DFT results

Task: estimate the r²SCAN result for Mg4GeSiO8 (space group P3m1).
Answer: atomic volume 10.7 A^3/atom

Q: What does LDA give for Ni2Al (space group P-3m1) (+1% biaxial strain in the (11-20) plane)?
A: The atomic volume is 11.0 A^3/atom.

Q: What does GW (G₀W₀@PBE) give for Sc<sub>2</sub>BiAlO<sub>6</sub> (space group R3)?
A: The calculated bandgap energy is 3.70 eV.

Task: estimate the PBE result for CsRbSnI<sub>6</sub> (space group F-43m).
Answer: G<sub>Hill</sub> 3.76 GPa, Young's modulus (Voigt–Reuss–Hill average) 9.78 GPa, C<sub>11</sub> 11.43 GPa, C<sub>12</sub> 6.54 GPa, C<sub>44</sub> 5.02 GPa and ν<sub>VRH</sub> 0.300